DFT results

1. rhombohedral UN (uranium mononitride) [R-3m], (01-15)-oriented surface: r2SCAN+rVV10 work function φ 2.6 eV [experiment: UN (Fm-3m): work function 3.1 eV (thermionic emission)]
2. (101)-oriented orthorhombic SrPtAl4 surface [Pmma]: r²SCAN work function φ 3.5 eV
3. (110)-oriented tetragonal V3WRe5Al surface [P4mm]: r²SCAN work function φ 4.9 eV
4. (213)-oriented tetragonal VRe4B3 surface [I4/mcm]: r²SCAN work function φ 4.8 eV
5. (121)-oriented orthorhombic Nb3Rh2B4 surface [Immm]: r²SCAN work function φ 4.6 eV
6. (211)-oriented cubic Co2WAl surface [Fm-3m]: r²SCAN work function φ 4.4 eV
7. (021)-oriented orthorhombic Hf5Ge4 surface [Pnma]: r²SCAN work function φ 4.1 eV
8. TiFe4Co4 [I4/mmm], (110) surface: r²SCAN work function φ 4.8 eV
9. SnTe5 [P2/m], (111) surface: r2SCAN+rVV10 work function φ 4.8 eV
10. (001)-oriented monoclinic V2B5 surface [C2/m]: r²SCAN work function φ 6.5 eV
11. Y2RuIr [P4/mmm], (102) surface: r²SCAN work function φ 3.7 eV
12. Ca3Zr4O4 [P-3m1], (01-13) surface: r²SCAN work function φ 2.4 eV
13. (01-15)-oriented rhombohedral Zr2W3Os surface [R-3m]: r²SCAN work function φ 4.0 eV
14. As3Se2 [R-3m], (01-15) surface: vdW-DF-cx work function φ 4.9 eV
15. (311)-oriented C15 HfCo2 surface: r²SCAN work function φ 4.2 eV
16. (110)-oriented orthorhombic MnIr3Ga2 surface [Immm]: r²SCAN work function φ 4.7 eV